r²SCAN gives Y2CuSn3 (Fmmm, No. 69) a reflectance (450 nm) of 51 %, a reflectance (550 nm) of 57 %, a reflectance (633 nm) of 60 % and a reflectance (650 nm) of 60 %.

r²SCAN gives BaMgO2 (P4/nmm) an electron mass (in the ab plane) of 0.43 m_e and an electron mass (along c) of 1.0 m_e.

r2SCAN+rVV10 gives C14H15NO2S (P-1, No. 2) an energy above hull of 177 meV/atom, a cohesive energy of 4.89 eV/atom and a density of 1.43 g/cm³.

r²SCAN gives Ca2Ir3ZnSi4 (P-4m2, No. 115) a plasma frequency of 4.50 eV, a rms Fermi velocity of 5.16 ×10⁵ m/s, a resistivity times mean free path of 13.3 ×10⁻¹⁶ Ω m², a lowest plasma frequency of 3.15 eV, a highest plasma frequency of 5.03 eV and a resistivity times mean free path along best axis of 10.6 ×10⁻¹⁶ Ω m².

r²SCAN gives ZrRhPdIn (F-43m, No. 216) an absorption of a small sphere in water (400 to 700 nm) of 12 μm²/μm³ and an absorption of a small sphere in water (700 to 1350 nm) of 9.2 μm²/μm³.

r2SCAN+rVV10 shifted to the HSE06 gap predicts that LiGaSnSe4 (I-4, No. 82) has a refractive index at 589 nm (across c) of 2.72 and a refractive index at 589 nm (along c) of 2.78.

r2SCAN+rVV10 predicts that ordered RaTe0.5S0.5 (R-3m, No. 166) has a formation energy of -2.1 eV/atom.

r2SCAN+rVV10 predicts that LaCu2Sb2O4S2 (I4/mmm) has a volume of 16 Å³/atom.

r²SCAN predicts that La2TiPd3As4 (P-4m2) has a magnetisation of 0.072 T and a spin polarisation at Fermi level of 50 %.

r²SCAN gives HfCu3 (Pmmn, No. 59) a resistivity times mean free path along worst axis of 16.3 ×10⁻¹⁶ Ω m².

r²SCAN predicts that Ni2Al9 (P2_1/c, No. 14) has a bulk modulus of 112 GPa.

r²SCAN predicts that MgNi2Sn2 (Pmmn) has a states at the Fermi level per eV per atom of its element (Ni 3d) of 0.45, a states at the Fermi level per eV per atom of its element (Sn 5s) of 0.063 and a states at the Fermi level per eV per atom of its element (Sn 5p) of 0.32.